{"compound": "NiB on GaN(10-10)", "method": "r²SCAN", "specific interface energy γi [J/m^2]": 1.11}
{"compound": "α-FeSi₂ in contact with Si(110), with interfacial Li", "method": "r²SCAN", "specific interface energy γi [J/m^2]": 0.87}
{"compound": "Hf3Si2 on Si(111), with segregated Au", "method": "r²SCAN", "specific interface energy γi [J/m^2]": 0.85}
{"compound": "VPt in contact with CdTe(001)", "method": "r²SCAN", "specific interface energy γi [J/m^2]": 1.25}
{"compound": "PtGa₂ in contact with InGaAs₂(110)", "method": "r²SCAN", "specific interface energy γi [J/m^2]": 0.70}
{"compound": "CoSi₂ in contact with Si(100), with interfacial B", "method": "r²SCAN", "specific interface energy γi [J/m^2]": 1.33}
{"compound": "Ti₂Pd₃ in contact with AlSb(001)", "method": "r²SCAN", "specific interface energy γi [J/m^2]": 0.13}
{"compound": "C₄₉-TiSi₂ in contact with Si(100), with interfacial Te", "method": "r²SCAN", "specific interface energy γi [J/m^2]": 1.41}
{"compound": "Zr₂Rh in contact with AlSb(001)", "method": "r²SCAN", "specific interface energy γi [J/m^2]": 0.10}
{"compound": "RhSi in contact with ZnSe(001)", "method": "r²SCAN", "specific interface energy γi [J/m^2]": 1.57}
{"compound": "V in contact with CdZnTe₂(110)", "method": "r²SCAN", "specific interface energy γi [J/m^2]": 0.71}
{"compound": "Rh₃Se₈ in contact with Ge(100)", "method": "r²SCAN", "specific interface energy γi [J/m^2]": 0.56}